Simulation summary

tetragonal Cu₄CdZnSn₂S₈ [P-42m, No. 111], (102) surface plane, terminated by S over Cu₂ZnSnS₂ and, on the other side, terminated by Cu₂CdSnS₄ over S by r2SCAN -> mean surface energy 0.56 J/m², mean tensile surface stress averaged over directions 0.4 N/m
tetragonal CrNi₂Ir [I-4m2, No. 119], (101) surface plane, terminated by a half-occupied layer of Ni over Ni and Ir and, on the other side, terminated by a half-occupied layer of Ni over Cr by r2SCAN -> mean surface energy 2.75 J/m², mean tensile surface stress averaged over directions 1.1 N/m
trigonal Nb₇S₈ [P3m1, No. 156], (10-10) surface plane, terminated by 2 S over Nb and, on the other side, terminated by 2 S over 2 Nb by r2SCAN -> mean surface energy 1.10 J/m², mean tensile surface stress averaged over directions 0.2 N/m
AgGaGeSe4 [I-4], (110) surface, ending in half a plane of Se over Ge and, on the other side, ending in half a plane of Se over AgGaSe2 by r²SCAN+rVV10 -> mean surface energy 0.64 J/m², filled surface states above valence top 0.93 eV, mean tensile surface stress averaged over directions 0.4 N/m
tetragonal Sr₃TiRuO₇ [I4mm, No. 107], (103) surface plane, terminated by O over TiO and, on the other side, terminated by O over Sr and RuO by r2SCAN -> mean surface energy 1.46 J/m², mean tensile surface stress averaged over directions 0.1 N/m
rhombohedral HfZrCN [R3m, No. 160], (0001) surface plane, terminated by a half-occupied layer of N over Hf and, on the other side, terminated by a half-occupied layer of N over Zr by r2SCAN -> mean surface energy 2.84 J/m², mean tensile surface stress averaged over directions -1.3 N/m
orthorhombic Ti₂Sn₃ [Cmce, No. 64], (100) surface plane, terminated by Ti₀.₂₅Sn₀.₂₅ (out of TiSn) over TiSn₂ and, on the other side, terminated by Ti₀.₇₅Sn₀.₇₅ (out of TiSn) over TiSn₂ by r2SCAN -> mean surface energy 1.18 J/m², mean tensile surface stress averaged over directions 0.4 N/m
hexagonal Ba₅Al₅Sn [P-6m2, No. 187], (10-10) surface plane, terminated by 2 Ba over 2 Al and, on the other side, terminated by Al over Ba₂Sn by r2SCAN -> mean surface energy 0.67 J/m², mean tensile surface stress averaged over directions 0.4 N/m
Y2Rh3Pt [R-3m], (01-12) surface, ending in half a plane of Y over RhPt and, on the other side, ending in half a plane of Y over 2 Rh by r2SCAN -> mean surface energy 1.87 J/m², mean tensile surface stress averaged over directions 2.0 N/m
TbPdAl [P-62m], (11-21) surface, ending in 2 Pd over 2 Tb and, on the other side, ending in Al over Pd by r2SCAN -> mean surface energy 1.30 J/m², mean tensile surface stress averaged over directions 1.0 N/m
monoclinic Hg₂Ge₂As₃P [C2, No. 5], (001) surface plane, terminated by Hg over As and, on the other side, terminated by As over Hg by r²SCAN+rVV10 -> mean surface energy 0.69 J/m², mean tensile surface stress averaged over directions 1.5 N/m
Rh6GaAl5 [Cmmm], (010) surface, ending in Rh2Al2 over Rh2Al2 and, on the other side, ending in Rh2GaAl over Rh2Al2 by r2SCAN -> mean surface energy 1.82 J/m², mean tensile surface stress averaged over directions 3.8 N/m
ScFe4Al [F-43m], (111) surface, ending in Sc over 3 Fe and, on the other side, ending in Fe over Al by r2SCAN -> mean surface energy 2.03 J/m², mean tensile surface stress averaged over directions 1.9 N/m
tetragonal Mg₂SnGeP₄ [I-4, No. 82], (101) surface plane, terminated by a half-occupied layer of P over Mg, P and Sn and, on the other side, terminated by a half-occupied layer of P over Mg by r2SCAN -> mean surface energy 0.91 J/m², filled surface states above valence top 0.61 eV, empty surface states below conduction bottom 0.60 eV, mean tensile surface stress averaged over directions 1.4 N/m
orthorhombic MgZrZnIn [Pmmm, No. 47], (100) surface plane, terminated by MgZr over ZnIn and, on the other side, terminated by ZnIn over MgZr by r2SCAN -> mean surface energy 1.63 J/m², mean tensile surface stress averaged over directions 0.1 N/m
La3Te4 [I-43d], (211) surface, ending in half a plane of Te over Te and La by r²SCAN+rVV10 -> mean surface energy 0.69 J/m², mean tensile surface stress averaged over directions 0.8 N/m